According to PBEsol (partly with r²SCAN force constants) + T-matrix and Boltzmann transport, Bi on Si's site in beta-Si3N4 (P63/m) (charge -1, Bi relaxed off the site, like an interstitial beside a vacancy, no free-carrier scattering, 1e20 defects/cm³, averaged over directions) (remark: the same calculation in r2SCAN missed its lab check on dopants that give free carriers; the defect's scattering is probably a little low; this method makes the pure crystal's conductivity far too high) has a Δ(1/κ) at 300 K of 17 m K/kW.